DFT results

Q: What does TASK give for H at an interstitial site near the interface between the WSe2 monolayer and its amorphous HfO2 overlayer (depth of 5.3 Å in amorphous HfO2 from interface 1, 1 O neighbor(s) in charge state +1, 3 Hf neighbor(s) in charge state -1) (remark: one site in one model; shallow levels aren't counted; its depth differs with its charge)?
A: The stable charge state with the Fermi level at the VBM of monolayer WSe2 is 1 e and the net charge of the most stable defect state when the Fermi level is aligned with the CBM of the WSe2 monolayer is -1 e.